{"compound": "the gas-phase ligand exchange MoO2(C2H5)Br + Zn(C2H5)2 → MoO2(C2H5)2 + Zn(C2H5)Br", "method": "r2SCAN-D4//ωB97X-D3(BJ)", "remark": "not checked against measurements", "H(products) − H(reactants) at 298 K [kJ mol⁻¹]": -34.2}
{"compound": "wurtzite aluminium nitride", "system": "Cr(i) center, charge state +3, 3 unpaired electrons, free-carrier scattering neglected, defect concentration 1 × 10²⁰ cm⁻³", "method": "r2SCAN + T-matrix and Boltzmann transport", "remark": "this method missed its lab check on dopants that give free carriers; the defect's scattering is probably a little low; leaves out scattering by the defect's spin or reorientation", "mean defect-induced phonon scattering rate at 2 THz [ns⁻¹]": 0.94, "mean defect-induced phonon scattering rate at 3 THz [ns⁻¹]": 6.7, "mean defect-induced phonon scattering rate at 4 THz [ns⁻¹]": 64, "mean defect-induced phonon scattering rate at 6 THz [ns⁻¹]": 110, "mean defect-induced phonon scattering rate at 8 THz [ns⁻¹]": 170, "mean defect-induced phonon scattering rate at 12 THz [ns⁻¹]": 230}
{"compound": "amorphous phase of In-Ga-Zn-O with 10:1:1 cation stoichiometry", "system": "In atom (bonded to 6 O at 2.12 to 2.27 Å), defect-free quenched configuration #7", "method": "r²SCAN", "remark": "such values missed their lab check, which had only other elements; a learned potential made the glass", "QCC C_Q for In-115 [MHz]": -166, "asymmetry parameter η of the electric field gradient tensor": 0.55}
{"compound": "zirconium trialuminide (Al3Zr)", "space_group": "I4/mmm, #139", "system": "suspended (101)-oriented film, 2 nm in thickness,, D0_23 structure, 41-layer slab, both surfaces Al-terminated, cut plane 0.49 Å above the next Al layer, T = 300 K, current along [010]", "method": "PBEsol + non-self-consistent spin-orbit coupling on rescaled r2SCAN geometries", "remark": "not checked against measurements", "Sharvin conductance per width GSh/W at a Fermi-level offset of -0.2 eV [G₀/nm]": 9.11, "Sharvin conductance per width GSh/W at a Fermi-level offset of -0.1 eV [G₀/nm]": 10.0, "Sharvin conductance per width GSh/W at a Fermi-level offset of +0.1 eV [G₀/nm]": 8.73, "Sharvin conductance per width GSh/W at a Fermi-level offset of +0.2 eV [G₀/nm]": 8.16}
{"compound": "O vacancy near the a-SiO2/monolayer-MoS2 interface", "system": "4.1 Å from interface 1 in a-SiO2, coordinated by 2 Si", "method": "HSE06+D3(BJ)", "remark": "one site in one model; one charge is only metastable; includes a wider rearrangement of the stack; this method missed its lab check; includes rebonding", "ΔQ (+2/0) [amu^½ Å]": 20.4}
{"compound": "amorphous In-Zn-O with In:Zn = 1:3", "system": "O atom (bonded to 4 Zn; 3.26 Å from the defect) (the higher in coupling of 2 such) at an O vacancy with one H 3.5 Å away (charge -1; as H on metal; the missing O was bonded to 1 In and 3 Zn; the metals nearest to the vacant site are Zn at 1.5 Å, Zn at 2.0 Å, Zn at 2.1 Å, In at 2.1 Å and In at 3.5 Å)", "method": "LAK on r2SCAN geometries", "remark": "such values missed their lab check; a learned potential made the glass; it may ionize in a larger cell; metals trap two of the electrons, and in HSE06 such forms are almost never as stable as charge +1", "nuclear quadrupole coupling constant C_Q of ¹⁷O [MHz]": 1.68}
{"compound": "ordered Hf0.5Zr0.5O2", "space_group": "Pc, #7", "system": "N(O)-Y(Zr) pair, polar orthorhombic phase, Hf and Zr in alternate (001) planes, charge +1, spin 1/2, on the O site with 2 Hf and 1 Zr at a mean 2.11 Å, about C1 symmetry, nucleus: O with 1 N at 1.36 Å, 1 Hf at 2.10 Å and 1 Zr at 2.26 Å, 1.36 Å from the atom with the most spin", "method": "PBEsol on HSE06 geometries", "¹⁷O hyperfine coupling (Axx + Ayy + Azz)/3 [MHz]": -9.87, "electron–nuclear dipolar coupling constant T for ¹⁷O (A∥ = A_iso + 2T) [MHz]": -40.0, "CQ(¹⁷O) [MHz]": -9.82, "net spin within the atom's Voronoi cell [electrons]": 0.237}
{"compound": "Pt(CH3)3Cp adsorbed on Si-terminated PtSi(011) (axes b < a < c) precovered with 3.8 CH3 per nm²", "system": "slab area 1.58 × 10⁻¹⁴ cm² per cell", "method": "rev-vdW-DF2", "d_min(Pt–Si), adsorbate Pt to surface Si [Å]": 2.42, "d_min(C–Si), adsorbate C to surface Si [Å]": 1.95, "max. Pt-C bond length (adsorbate) [Å]": 2.48, "r_max(C–C), adsorbate-internal bonds [Å]": 1.50}
{"compound": "rock-salt magnesium monoxide", "system": "V(O) center, total spin moment of 0 μB in the +2 charge state and 1 μB in the +1 charge state", "method": "HISS", "remark": "such values missed their lab check", "free-to-bound emission linewidth at 0 K (electron capture in charge state +2) [eV]": 0.72, "PL FWHM (0 K, hole capture, initial charge +1) [eV]": 0.71}
{"compound": "hafnium(IV) carbide (HfC)", "space_group": "Fm-3m, #225", "system": "Sc impurity, rich limits from the elemental reference phases or the onset of spontaneous vacancy formation, neglecting secondary compound phases", "method": "r²SCAN", "remark": "this method missed its lab check; this route is in doubt", "activation energy for Hf-vacancy-mediated diffusion at equilibrium under Hf-rich conditions, referenced to the most stable site [eV]": 13.31, "equilibrium activation energy Q for diffusion via Hf vacancies in the C-rich limit, measured from its lowest-energy site [eV]": 11.87}
{"compound": "3C polytype of SiC (F-43m) in which oxygen substitutes for 1.56% of the silicon atoms (7.6×10²⁰ dopants per cm³)", "system": "periodically repeated neutral impurities of C2v symmetry, r2SCAN lattice of the pure host, spin-orbit coupling not included", "method": "LAK on r2SCAN geometries", "remark": "not checked against measurements", "calculated E − E_VBM of the second-lowest majority-spin impurity band in the gap, band average [eV]": 0.60, "calculated E − EV at the bottom of the second-lowest majority-spin in-gap impurity band [eV]": 0.54, "calculated upper edge of the second-lowest majority-spin in-gap impurity band relative to the VBM [eV]": 0.74, "occupancy of the second-lowest majority-spin band of impurity states in the forbidden gap [%]": 100, "share on O of the second-lowest majority-spin impurity band in the gap [%]": 23, "projected weight on the oxygen dopant's neighbours of the second-lowest majority-spin impurity band in the band gap [%]": 44}
{"compound": "fluorinated m-HfO2(-111), F areal density 18.3 × 10¹⁴ cm⁻²", "system": "ligand transfer F* + SiH4 → H* + SiH3F, which hands H to a top Hf atom (originally bonded to 5 F and 3 O), periodic surface cell, 1.31 nm² in area", "method": "r2SCAN+rVV10", "remark": "not checked against measurements; the starting site has a lower form; the surface is metastable, as it has a lower form", "ΔE_ads before reaction (negative if bound) [eV]": -0.28, "reaction energy with products still adsorbed, relative to the separated reactants [eV]": 0.73, "energy change of reaction at infinite separation of reactants and products, using the lowest-energy form of the surface found [eV]": 0.75}
{"compound": "clean Ru(0001)", "system": "one impact of a neutral 50 eV Ar atom, incidence along the surface normal, lateral distance 0.77 Å to an Ru at the top and 1.30 Å to an Ru 2.0 Å below the top, slab temperature 0 K, at peak projectile force", "method": "r2SCAN molecular dynamics", "remark": "one trajectory, not a mean", "net force on the projectile [eV/Å]": 98.6, "d(projectile–nearest Ru) [Å]": 1.39, "projectile position along the inward surface normal, with the highest host atom as zero [Å]": -0.97, "kinetic energy E_kin of the bombarding particle [eV]": 15.73}
{"compound": "diamond cubic elemental silicon", "space_group": "Fd-3m, #227", "system": "Ag(Si) center, charge +1, spin 1, about Cs symmetry, nucleus: Si with 4 Si at 2.35 to 2.36 Å, 5.84 Å from the atom with the most spin, mean of 4 alike", "method": "DD-PBE0 on HSE06 geometries", "remark": "the ground state is unsure", "net spin within the atom's Voronoi cell [electrons]": 0.015}
{"compound": "germanium (space group Fd-3m) substitutionally doped with beryllium to 3.4×10²⁰ atoms/cm³ (0.781 atomic percent)", "system": "periodically doped with neutral impurities, r2SCAN cell parameters from before doping, excluding SOC, CB edge read at the L point", "method": "TASK on r2SCAN geometries", "remark": "not checked against measurements", "valence-band shift ΔEv relative to the undoped crystal, aligned at the host cores [eV]": 0.091, "spectral weight retained by the valence band edge [%]": 97, "VBM weight on Be [%]": 1.1, "doping-induced conduction band edge shift (aligned at the host cores) [eV]": 0.047, "spectral weight retained by the conduction band edge [%]": 98, "Be-projected weight of the conduction-band edge [%]": 0.2}
{"compound": "reactant complex for gas-phase abstraction from Ta(CH3O)5 by CH3 to give Ta(CH3O)4(HCHO) and CH4", "system": "multiplicity = 2", "method": "ωB97X-D3(BJ)", "ΔS(298 K, 1 bar) relative to separated reactants [J/(mol K)]": -110.0, "Σq_Hirshfeld (atoms of reactant 1) [e]": -0.02, "spin density summed over the first reactant's atoms": 0.04}
{"compound": "amorphous Ga-Zn-O with Ga:Zn = 1:2", "system": "Zn atom (bonded to 4 O at 1.89 to 2.02 Å) (the higher in coupling of 2 such), defect-free quenched configuration #7", "method": "r²SCAN", "remark": "such values missed their lab check; a learned potential made the glass", "⁶⁷Zn quadrupolar coupling constant C_Q [MHz]": 26.3, "asymmetry parameter η of the electric field gradient tensor": 0.69}
{"compound": "tetragonal strontium titanium oxide", "space_group": "I4/mcm, #140", "system": "F(O)-Mg(Ti) pair, charge 0, spin 1/2, on the O site with 4 Sr and 2 Ti at a mean 2.49 Å, about C1 symmetry, nucleus: Sr with 11 O at 2.61 to 2.92 Å and 1 F at 2.97 Å, 2.72 Å from the atom with the most spin", "method": "DD-PBE0 on HSE06 geometries", "remark": "this charge is never the stable one; some of the distortion may be the host's own; the isotropic part lacks core polarization", "a_iso(⁸⁷Sr) [MHz]": 3.52, "b(⁸⁷Sr) (hyperfine convention A∥ = a + 2b) [MHz]": -0.36}
{"compound": "the reaction W(CH3)6* + O* → W(CH2)(CH3)5* + OH* on W(110)", "method": "optB88-vdW//rev-vdW-DF2", "remark": "this method puts whole depositions too far uphill", "ΔE_rxn (species adsorbed separately) [eV]": -1.46}
{"compound": "BH2* on F-precovered Mo(321), 10.8 F nm⁻²", "system": "slab area 1.11 × 10⁻¹⁴ cm² per cell", "method": "r2SCAN+rVV10//rev-vdW-DF2", "remark": "the same calculation in rev-vdW-DF2 missed its lab check on clean surfaces", "E_f (vs. BH3(g), H2(g)) [eV]": -1.47, "shift in adsorption energy vs. the clean surface (positive if weaker) [eV]": 1.49}
{"compound": "amorphous phase of In-Ga-Zn-O with 1:3:6 cation stoichiometry", "system": "Zn atom (bonded to 4 O; to 5 O without the defect; 2.22 Å from the defect) at interstitial H (charge +1; as a hydroxyl; nearest metals Zn at 2.2 Å, Zn at 2.4 Å, Ga at 2.4 Å, In at 2.7 Å and Zn at 2.8 Å)", "method": "r²SCAN", "remark": "such values missed their lab check; a learned potential made the glass", "⁶⁷Zn quadrupolar coupling constant C_Q [MHz]": 17.5, "asymmetry parameter η of the electric field gradient tensor": 0.46}
{"compound": "Al-terminated Ni2Al3(10-11) slab with adsorbed cyclo[C(CH)CCCHCH]", "method": "rev-vdW-DF2", "q_Bader(ads) [e]": -3.52, "adsorption-induced work function change at a coverage of one adsorbate per 1.21 nm² [eV]": 0.09, "harmonic ν_max of the adsorbate [cm-1]": 3101}
{"compound": "C", "space_group": "Fd-3m", "system": "S on C's site next to S on C's site, charge -1, spin 1/2, about Cs symmetry, nucleus: S with 6 C at 1.66 to 2.10 Å and 1 S at 2.35 Å, part of the defect and with the most spin", "method": "HSE06", "³³S NQCC [MHz]": 32.1, "ηQ": 0.35, "net spin within the atom's Voronoi cell [electrons]": 0.284, "s-projected spin magnetization within the atom's PAW sphere [electrons]": 0.047, "p-orbital spin population in the atom's PAW sphere [electrons]": 0.137, "d-projected spin magnetization within the atom's PAW sphere [electrons]": 0.064}
{"compound": "GaN(10-10) with 1 ML NH2 atop surface Ga and 1 ML H atop surface N (one per site)", "system": "band of the umbrella of CH3 bonded to Si (3 modes per cell) at the reacting site after the step N-H* + SiMe3(NMe2) → N-SiMe3* + HNMe2, computational cell 1.0 nm² in area", "method": "r2SCAN+rVV10", "remark": "the product may have lower forms", "intensity-weighted average harmonic wavenumber [cm-1]": 1261, "harmonic band position after H → D exchange [cm-1]": 1002}